[RPBE//rev-vdW-DF2] reaction Al(N(CH3)2)3* → Al(N(CH3)2)2* + N(CH3)2* on Al-terminated γ-TiAl(110) (remark: this method puts whole depositions too far uphill): reaction energy (each species adsorbed separately) = -0.44 eV
[scalar-relativistic Hartree-Fock] an isolated pair of neutral Ne and P atoms, lowest electronic state found, classical scattering by the repulsive part of the potential, by centre-of-mass energy (remark: not checked against measurements): momentum-transfer cross section (at 100 eV) = 2.22 Å², momentum-transfer cross section (at 300 eV) = 1.29 Å², momentum-transfer cross section (at 1000 eV) = 0.548 Å², momentum-transfer cross section (at 3000 eV) = 0.218 Å²
[r²SCAN with semicore states] amorphous indium gallium zinc oxide with an atomic ratio of In:Ga:Zn = 3:1:2, O atom (bonded to 1 In and 3 Zn at 1.95 to 2.39 Å), non-defective cell, melt-quench realization 1 (remark: such values missed their lab check; a learned potential made the glass; the sign means little, as η is near 1): quadrupole coupling C_Q of ¹⁷O = 3.02 MHz
[a collision-limit estimate on r²SCAN-D4//PBE0-D3(BJ)] gas-phase reaction SnMe2(NMe2)2 → SnMe2(NMe2) + NMe2 (remark: not checked against measurements): log10 of an upper bound on the high-pressure rate constant in s⁻¹ (200 °C) = -3.8, log10 of an upper bound on the high-pressure rate constant in s⁻¹ (300 °C) = 0.3, log10 of an upper bound on the high-pressure rate constant in s⁻¹ (400 °C) = 3.2
[rev-vdW-DF2] reaction of adsorbed CH with adsorbed O to form adsorbed OH and adsorbed C on Mo(321) (remark: not checked against measurements): reaction energy (each species adsorbed separately) = 0.60 eV
[r2SCAN meta-GGA] hafnium zirconate (space group Pc, No. 7), Si_Hf–H_i pair, polar orthorhombic phase, Hf and Zr in alternate (001) planes, charge +1, C1 symmetry, local vibrational mode: the 2nd highest of 2, a bend or wag of H across its bond to O (remark: the structure may be metastable in r2SCAN): harmonic wavenumber = 1180 cm-1, harmonic wavenumber (D in place of the defect's H) = 871 cm-1, harmonic wavenumber (¹⁸O in place of ¹⁶O at an O 0.98 Å from the defect's H) = 1176 cm-1
[transition-state theory on HSE06-D3(BJ)//r²SCAN+rVV10] clean SrO-terminated (001) surface of tetragonal SrTiO3, etch step CF4(g) → CF3 (on 1 O and 1 Sr) + F (on 4 Sr and 1 Ti) (CF4 breaking its C-F bond), simulation cell with a 1.21 nm² cross-section parallel to the surface (remark: not checked against measurements): log10 of the rate of crossing the barrier in s⁻¹ (from the gas at 1 Torr, per free site, 25 °C) = -23.5, log10 of the rate of crossing the barrier in s⁻¹ (from the gas at 1 Torr, per free site, 250 °C) = -12.4, log10 of the rate of crossing the barrier in s⁻¹ (from the gas at 1 Torr, per free site, 600 °C) = -6.2, log10 of the rate constant of crossing the barrier in s⁻¹ (from the adsorbed state, 25 °C) = -17.1, log10 of the rate constant of crossing the barrier in s⁻¹ (from the adsorbed state, 250 °C) = -4.6, log10 of the rate constant of crossing the barrier in s⁻¹ (from the adsorbed state, 600 °C) = 2.2
[rev-vdW-DF2] adlayer of EtCp on Co/Si-terminated CoSi(100), 1.56 nm² of surface per periodic cell (remark: lies above a mixture of thinner and denser layers in rev-vdW-DF2): work function (3.2 per nm²) = 4.12 eV, mean Bader charge per adsorbate (3.2 per nm²) = -0.55 e
[transition-state theory on rev-vdW-DF2//r²SCAN+rVV10] bare Cu(111) slab, reaction [CHO2]* + HfCl4 → Cl* + [CHO2]HfCl3* at a full inhibitor layer of HCOOH (bound by HCOOH → CHO2* + ½ H2; 6.7 per nm²), cell footprint 1.48 nm², gas pressure set to 10 Pa (remark: not checked against measurements; the product can fall back, so it assumes a further step that takes 1 s; with estimated vibrations): log10 of the net rate per site in s⁻¹, ignoring competing reactions (150 °C) = 4.1, log10 of the net rate per site in s⁻¹, ignoring competing reactions (250 °C) = 3.8, log10 of the net rate per site in s⁻¹, ignoring competing reactions (350 °C) = 2.0
[HSE06+rVV10 on r²SCAN+rVV10 geometries] one W atom on suspended single-layer 1H-MoS2 with a vacancy cluster of one Mo plus its six nearest-neighbour S atoms (remark: not checked against measurements; the empty opening is metastable; a trap on the path costs more to leave; assumes that the spin changes freely; leaving the opening costs more): barrier to pass through the sheet from where it lands = 0.50 eV
[DD-r²SCAN] MgO (space group Fm-3m), B on Mg's site next to B on Mg's site, in its lowest form at each charge (remark: not checked against measurements): relaxation volume (charge 0) = 2.8 Å³, slope of the formation energy with tensile biaxial strain in the (001) plane (charge 0, minimum over orientations) = -51 meV/%, slope of the formation energy with tensile biaxial strain in the (001) plane (charge 0, maximum over orientations) = -39 meV/%, slope of the formation energy with tensile strain under uniaxial stress along [110] (charge 0, minimum over orientations) = -127 meV/%, slope of the formation energy with tensile strain under uniaxial stress along [110] (charge 0, maximum over orientations) = 90 meV/%
[r²SCAN + a Boltzmann size-effect model] β-lithium aluminide (space group Fd-3m, No. 227), single-crystalline, (110) top surface, in-plane current with I ⟂ [1-10], specularity parameter p = 0 at all surfaces (remark: not checked against measurements; its bulk resistivity comes from a calculation that missed its lab check): square-wire resistivity at 295 K (5 nm wide) = 127 μΩ cm, square-wire resistivity at 295 K (10 nm wide) = 84.5 μΩ cm, square-wire resistivity at 295 K (20 nm wide) = 61.9 μΩ cm